{"compound": "trigonal VMo2AlN4", "space_group": "P3m1, trigonal", "method": "r2SCAN+SOC", "electronic density of states near the Fermi level (within about 0.2 eV) [states/eV per atom]": 0.492}
{"compound": "orthorhombic NbSi3CGe3", "space_group": "Pmm2, orthorhombic", "method": "DFT-LDA", "electronic density of states near the Fermi level (within about 0.2 eV) [states/eV per atom]": 0.478}